DFT results

DFT (PBEsol) gives Pb2HgSnS4 (space group Pmm2) a calculated band gap of 0.0 eV. r2SCAN meta-GGA gives CdAg$_{2}$GeS$_{4}$ (space group I$\bar{4}$) (+0.75% biaxial strain in the (001) plane) a calculated band gap of 1.3 eV. Experimentally, unstrained CdAg2GeS4 (orthorhombic) has a band gap of 2.32 eV. HSE06 hybrid DFT gives VBaAsO$_{6}$ (space group P312) a calculated band gap of 2.9 eV. rev-vdW-DF2 gives TlNaSeTe (space group I2$_{1}$2$_{1}$2$_{1}$) a calculated band gap of 0.6 eV. PBEsol+DMFT predicts that geikielite (MgTiO3) (space group R-3) (-3.6% uniaxial strain along [1-100]) has a calculated band gap of 4.7 eV. In the lab, unstrained MgTiO3 (R-3) shows a band gap of 3.7 eV (298 K). HSE06 hybrid DFT predicts that hcp Ag (space group P63/mmc) (+1.5% shear strain between [11-20] and [0001]) has a calculated band gap of 0.0 eV. Measurements on unstrained Ag (Fm-3m) find a band gap of 0 eV (a metal, no gap). HSE06 hybrid DFT gives ordered Hf$_{0.5}$Ti$_{0.5}$GeO$_{4}$ (space group Cmmm) a calculated band gap of 3.1 eV. DFT-LDA predicts that ordered In$_{0.8}$Al$_{0.2}$N (space group I$\bar{4}$m2) (remark: doubtful: the gap is so narrow that the bands may be crossed or inverted) has a calculated band gap of 0.1 eV. WC gives Zr2N (space group I41/amd) (+3% biaxial strain in the (001) plane) a calculated band gap of 0.0 eV. HSE06 hybrid DFT predicts that GaO (space group Imm2) (-1% uniaxial strain along [010]) has a calculated band gap of 2.8 eV. DFT-LDA gives VZrC (space group C2/m) a calculated band gap of 0.0 eV. PBEsol+SOC predicts that RuCo$_{2}$VTa$_{2}$ (space group C2/m) has a calculated band gap of 0.0 eV.